| formula | case | method | remark | result |
|---|---|---|---|---|
| 2×1-reconstructed (100) face of silicon with one hydrogen atom chemisorbed on every dimer atom | loss peak (mostly the Si-H stretch of SiH bonded to three Si) in the infrared difference spectrum (after less before, reacting groups only, field normal to the surface, 20 cm-1 line width) of the step Si-H* + HfBr4 → Si-HfBr3* + HBr, simulation cell of 1.2 nm² | r2SCAN+rVV10 | the product may have lower forms | harmonic vibrational frequency 2157 cm-1 |
| α-cristobalite SiO2(101) with 4.9 single silanols per nm² | band of the O-H stretch of hydrogen-bonded OH bonded to Si (the higher in wavenumber of 2 such; one mode per cell) at the reacting site after the step O-SiH2I* + H2O → O-SiH2(OH)* + HI (earlier: SiH2I2 binds at O-H and loses I as HI), 1.6 nm² cell | r2SCAN+rVV10 | such values missed their lab check in r2SCAN+rVV10; the product may have lower forms | harmonic vibrational frequency 3611 cm-1; ν̃_harm with H replaced by ²H 2629 cm-1 |